DFT results

the reaction HI* → H* + I* on Ru(0001) precovered with 1.9 (MeCp) per nm², 1.59 nm² cell; rev-vdW-DF2 (remark: this method missed its lab check on clean surfaces' barriers); activation energy from the adsorbed reactant: 0.20 eV; Ea of the reverse step, with the products adsorbed apart as the reference: 2.62 eV